First-principles data

crystal & case & method & remark & result \\
\hline
amorphous mixed oxide of indium, gallium and zinc in the atomic proportions 5:1:3 & O atom (bonded to 1 Ga and 2 Zn at 1.85 to 1.95 Å), quenched, defect-free, sample ID 1 & LAK on r2SCAN geometries & such values missed their lab check; a learned potential made the glass & ¹⁷O C_Q 3.78 MHz \\
amorphous oxide of In and Ga in the atomic ratio 1:1 & O atom (bonded to 2 In and 2 Ga; 3.72 Å from the defect) at interstitial H (charge -1; as a hydroxyl; nearest metals Ga at 2.5 Å, In at 2.6 Å, In at 2.8 Å, In at 2.9 Å and In at 3.0 Å) & HSE06 on r2SCAN geometries & such values missed their lab check; a learned potential made the glass; metals trap two of the electrons, and in HSE06 such forms are almost never as stable as charge +1; includes a lasting rearrangement of the glass & ¹⁷O C_Q 2.37 MHz \\
amorphous InGaZnO4 (cooled at 270 K/ps) & O atom (neighbours Ga at 1.77 Å (which has 4 O), Ga at 1.86 Å (4 O), In at 2.10 Å (5 O); 3.3 Å from the defect) at an O vacancy (charge +2; the missing O was bonded to 1 In and 2 Ga; nearest metals Ga at 2.1 Å, In at 2.2 Å, Ga at 2.4 Å, Zn at 3.0 Å and Ga at 3.0 Å) & HSE06 on r2SCAN geometries & such values missed their lab check; a learned potential made the glass; includes a lasting rearrangement of the glass & ¹⁷O C_Q 6.06 MHz; EFG asymmetry parameter η 0.69 \\
amorphous mixed oxide of indium, gallium and zinc in the atomic proportions 3:1:2 & O atom (bonded to 2 In and 1 Ga; 2.90 Å from the defect) at an O vacancy holding two H (charge 0; as two H on metals; the missing O was bonded to 4 In; nearest metals In at 1.9 Å, In at 2.2 Å, In at 2.4 Å, In at 2.4 Å and Ga at 3.4 Å) & HSE06 on r2SCAN geometries & such values missed their lab check; a learned potential made the glass & ¹⁷O C_Q 5.39 MHz \\
amorphous mixed oxide of indium, gallium and zinc in the atomic proportions 1:1:2 & O atom (bonded to 1 In and 3 Zn; 2.89 Å from the defect) at interstitial H (charge +1; as a hydroxyl; nearest metals Zn at 2.3 Å, Zn at 2.6 Å, Zn at 2.6 Å, In at 2.7 Å and In at 2.8 Å) & HSE06 on r2SCAN geometries & such values missed their lab check; a learned potential made the glass; the sign means little, as η is near 1 & ¹⁷O C_Q -2.61 MHz \\
amorphous In-Ga-Zn oxide (In:Ga:Zn = 4:2:3) & O atom (bonded to 2 In and 1 Zn; 2.83 Å from the defect) at an O vacancy holding one H (charge -1; as H on metal; the missing O was bonded to 2 In and 2 Zn; nearest metals Zn at 1.8 Å, Zn at 1.9 Å, In at 2.1 Å, In at 2.5 Å and Zn at 3.6 Å) & HSE06 on r2SCAN geometries & such values missed their lab check; a learned potential made the glass; it may ionize in a larger cell; metals trap two of the electrons, and in HSE06 such forms are almost never as stable as charge +1 & ¹⁷O C_Q -5.38 MHz \\
amorphous mixed oxide of indium, gallium and zinc in the atomic proportions 2:1:2 & O atom (bonded to 1 In and 2 Zn; 2.69 Å from the defect) at interstitial H (charge -1; as a hydroxyl; nearest metals Zn at 2.6 Å, In at 2.7 Å, In at 2.7 Å, Zn at 2.9 Å and In at 2.9 Å) & LAK on r2SCAN geometries & such values missed their lab check; a learned potential made the glass; it may ionize in a larger cell; metals trap two of the electrons, and in HSE06 such forms are almost never as stable as charge +1 & ¹⁷O C_Q 3.35 MHz \\
amorphous mixed oxide of indium, gallium and zinc in the atomic proportions 10:1:1 & O atom (bonded to 3 In and 1 Ga; 3.04 Å from the defect) at an O vacancy (charge 0; the missing O was bonded to 4 In; nearest metals In at 1.7 Å, In at 2.3 Å, In at 2.6 Å, In at 2.7 Å and Ga at 3.4 Å) & LAK on r2SCAN geometries & such values missed their lab check; a learned potential made the glass; it may ionize in a larger cell & ¹⁷O C_Q -2.83 MHz \\
amorphous oxide of In and Zn in the atomic ratio 5:1 & O atom (bonded to 3 In at 2.04 to 2.14 Å), quenched, defect-free, sample ID 1 & r2SCAN & such values missed their lab check; a learned potential made the glass & ¹⁷O C_Q 4.73 MHz; EFG asymmetry parameter η 0.80 \\
amorphous In-Zn oxide (In:Zn = 1:1) & O atom (bonded to 3 In and 1 Zn at 1.91 to 2.20 Å), defect-free, quenched sample 3 & r2SCAN & such values missed their lab check; a learned potential made the glass & ¹⁷O C_Q -1.45 MHz; EFG asymmetry parameter η 0.75 \\
amorphous In-Zn oxide (In:Zn = 1:5) & O atom (bonded to 1 In and 3 Zn; 3.00 Å from the defect) at an O vacancy holding one H (charge +1; as H on metal; the missing O was bonded to 3 In; nearest metals In at 2.1 Å, In at 2.2 Å, In at 2.9 Å, In at 3.5 Å and Zn at 3.6 Å) & LAK on r2SCAN geometries & such values missed their lab check; a learned potential made the glass & ¹⁷O C_Q 1.54 MHz \\
amorphous mixed oxide of indium, gallium and zinc in the atomic proportions 2:2:1 & O atom (bonded to 2 In and 1 Ga; 2.60 Å from the defect) at interstitial H (charge -1; as H on metal; nearest metals In at 1.9 Å, In at 2.0 Å, Zn at 2.5 Å, Ga at 2.7 Å and Zn at 3.1 Å) & r2SCAN & such values missed their lab check; a learned potential made the glass; usually not the lowest form at this charge; includes a lasting rearrangement of the glass & ¹⁷O C_Q 4.98 MHz; EFG asymmetry parameter η 0.61 \\
amorphous mixed oxide of indium, gallium and zinc in the atomic proportions 1:1:4 & O atom (bonded to 4 Zn; 2.93 Å from the defect) at an O vacancy holding one H (charge -1; as H on metal; the missing O was bonded to 1 In and 2 Zn; nearest metals Zn at 1.9 Å, Zn at 1.9 Å, In at 2.5 Å, Zn at 3.0 Å and Ga at 3.1 Å) & HSE06 on r2SCAN geometries & such values missed their lab check; a learned potential made the glass; metals trap two of the electrons, and in HSE06 such forms are almost never as stable as charge +1; includes a lasting rearrangement of the glass & ¹⁷O C_Q -1.82 MHz \\
In$_2$O$_3$ with an amorphous structure & O atom (bonded to 3 In; 2.67 Å from the defect) at interstitial H (charge +1; as a hydroxyl; nearest metals In at 2.6 Å, In at 2.6 Å, In at 2.7 Å, In at 3.1 Å and In at 3.3 Å) & LAK on r2SCAN geometries & such values missed their lab check; a learned potential made the glass & ¹⁷O C_Q 4.12 MHz \\
amorphous mixed oxide of indium, gallium and zinc in the atomic proportions 2:1:1 & O atom (of a hydroxyl; neighbours Zn at 2.01 Å (which has 4 O), In at 2.29 Å (6 O), In at 2.40 Å (5 O); H at 0.993 Å; 0.99 Å from the defect) at interstitial H (charge +1; as a hydroxyl; nearest metals Zn at 2.3 Å, Zn at 2.3 Å, In at 2.6 Å, Ga at 2.8 Å and In at 3.0 Å) & r2SCAN & such values missed their lab check; a learned potential made the glass & ¹⁷O C_Q -4.32 MHz; EFG asymmetry parameter η 0.40 \\
amorphous mixed oxide of indium, gallium and zinc in the atomic proportions 4:1:1 & O atom (bonded to 2 In and 1 Ga at 1.82 to 2.30 Å), quenched, defect-free, sample ID 3 & r2SCAN with semicore states & such values missed their lab check; a learned potential made the glass & ¹⁷O C_Q 4.57 MHz \\
amorphous oxide of In and Ga in the atomic ratio 3:1 & O atom (bonded to 3 In at 2.03 to 2.07 Å), quenched, defect-free, sample ID 3 & r2SCAN with semicore states & such values missed their lab check; a learned potential made the glass & ¹⁷O C_Q 5.70 MHz \\
amorphous oxide of In and Zn in the atomic ratio 1:3 & O atom (bonded to 1 In and 3 Zn; 3.13 Å from the defect) at an O vacancy (charge 0; the missing O was bonded to 2 In and 2 Zn; nearest metals In at 1.4 Å, Zn at 2.1 Å, In at 2.7 Å, Zn at 3.2 Å and Zn at 3.3 Å) & LAK on r2SCAN geometries & such values missed their lab check; a learned potential made the glass; includes a lasting rearrangement of the glass & ¹⁷O C_Q 2.36 MHz \\
amorphous oxide of Ga and Zn in the atomic ratio 5:1 & O atom (bonded to 2 Ga and 1 Zn at 1.86 to 1.94 Å), quenched, defect-free, sample ID 2 & r2SCAN with semicore states & such values missed their lab check; a learned potential made the glass & ¹⁷O C_Q 5.64 MHz \\
amorphous oxide of In and Zn in the atomic ratio 1:2 & O atom (bonded to 1 In and 3 Zn; 3.52 Å from the defect) at interstitial H (charge -1; as a hydroxyl; nearest metals Zn at 2.5 Å, Zn at 2.5 Å, Zn at 2.7 Å, In at 2.9 Å and Zn at 3.1 Å) & r2SCAN & such values missed their lab check; a learned potential made the glass; it may ionize in a larger cell; metals trap two of the electrons, and in HSE06 such forms are almost never as stable as charge +1; includes a lasting rearrangement of the glass & ¹⁷O C_Q -1.16 MHz; EFG asymmetry parameter η 0.22 \\
amorphous mixed oxide of indium, gallium and zinc in the atomic proportions 2:1:3 & O atom (bonded to 1 Ga and 3 Zn; 3.96 Å from the defect) at an O vacancy (charge +2; the missing O was bonded to 1 In and 2 Zn; nearest metals Zn at 2.2 Å, Zn at 2.3 Å, In at 2.4 Å, Zn at 3.1 Å and In at 3.1 Å) & r2SCAN & such values missed their lab check; a learned potential made the glass & ¹⁷O C_Q -3.74 MHz; EFG asymmetry parameter η 0.81 \\
amorphous mixed oxide of indium, gallium and zinc in the atomic proportions 1:2:1 & O atom (bonded to 1 In, 1 Ga and 1 Zn; 2.67 Å from the defect) at an O vacancy holding one H (charge -1; as H on metal; the missing O was bonded to 1 In and 2 Ga; nearest metals Ga at 1.9 Å, In at 2.5 Å, Ga at 2.7 Å, In at 3.0 Å and In at 3.6 Å) & LAK on r2SCAN geometries & such values missed their lab check; a learned potential made the glass; metals trap two of the electrons, and in HSE06 such forms are almost never as stable as charge +1; includes a lasting rearrangement of the glass & ¹⁷O C_Q 5.29 MHz \\
amorphous oxide of Ga and Zn in the atomic ratio 1:2 & O atom (bonded to 2 Ga and 1 Zn; 3.38 Å from the defect) at an O vacancy holding one H (charge +1; as H on metal; the missing O was bonded to 4 Zn; nearest metals Zn at 1.8 Å, Zn at 2.0 Å, Zn at 2.5 Å, Zn at 3.0 Å and Ga at 3.0 Å) & LAK on r2SCAN geometries & such values missed their lab check; a learned potential made the glass & ¹⁷O C_Q 4.59 MHz \\
amorphous mixed oxide of indium, gallium and zinc in the atomic proportions 1:3:2 & O atom (bonded to 3 Ga; 2.59 Å from the defect) at an O vacancy holding two H (charge +2; as one H on metal and a hydroxyl; the missing O was bonded to 2 Ga and 1 Zn; nearest metals Ga at 1.9 Å, Ga at 2.0 Å, Zn at 2.9 Å, Ga at 3.3 Å and Ga at 3.3 Å) & r2SCAN & such values missed their lab check; a learned potential made the glass & ¹⁷O C_Q 5.03 MHz; EFG asymmetry parameter η 0.41 \\
Ga$_2$O$_3$ with an amorphous structure & O atom (bonded to 3 Ga; 2.89 Å from the defect) at an O vacancy (charge +2; the missing O was bonded to 3 Ga; nearest metals Ga at 2.0 Å, Ga at 2.1 Å, Ga at 2.7 Å, Ga at 3.0 Å and Ga at 3.0 Å) & LAK on r2SCAN geometries & such values missed their lab check; a learned potential made the glass; the sign means little, as η is near 1 & ¹⁷O C_Q -3.49 MHz \\
amorphous mixed oxide of indium, gallium and zinc in the atomic proportions 1:4:1 & O atom (bonded to 1 In and 2 Ga; 3.47 Å from the defect) at an O vacancy holding two H (charge 0; as two H on metals; the missing O was bonded to 1 In and 2 Ga; nearest metals Ga at 2.1 Å, Ga at 2.4 Å, In at 2.5 Å, Ga at 2.9 Å and Ga at 3.3 Å) & HSE06 on r2SCAN geometries & such values missed their lab check; a learned potential made the glass & ¹⁷O C_Q 3.97 MHz \\
amorphous oxide of In and Ga in the atomic ratio 2:1 & O atom (bonded to 2 In and 2 Ga at 2.00 to 2.17 Å), quenched, defect-free, sample ID 2 & r2SCAN & such values missed their lab check; a learned potential made the glass & ¹⁷O C_Q 2.56 MHz; EFG asymmetry parameter η 0.59 \\
amorphous oxide of In and Ga in the atomic ratio 1:2 & O atom (bonded to 1 In and 2 Ga; 4.00 Å from the defect) at an O vacancy holding one H (charge -1; as H on metal; the missing O was bonded to 4 Ga; nearest metals Ga at 1.7 Å, Ga at 2.0 Å, Ga at 2.2 Å, Ga at 2.2 Å and Ga at 3.3 Å) & HSE06 on r2SCAN geometries & such values missed their lab check; a learned potential made the glass; it may ionize in a larger cell; metals trap two of the electrons, and in HSE06 such forms are almost never as stable as charge +1 & ¹⁷O C_Q 4.44 MHz \\
amorphous mixed oxide of indium, gallium and zinc in the atomic proportions 3:1:1 & O atom (bonded to 1 In, 1 Ga and 1 Zn at 1.87 to 2.10 Å), quenched, defect-free, sample ID 4 & r2SCAN with semicore states & such values missed their lab check; a learned potential made the glass & ¹⁷O C_Q 4.22 MHz \\
amorphous Ga-Zn oxide (Ga:Zn = 1:5) & O atom (bonded to 1 Ga and 2 Zn at 1.82 to 1.97 Å) (the higher in coupling of 2 such), defect-free, quenched sample 1 & HSE06 on r2SCAN geometries & such values missed their lab check; a learned potential made the glass & ¹⁷O C_Q 5.45 MHz \\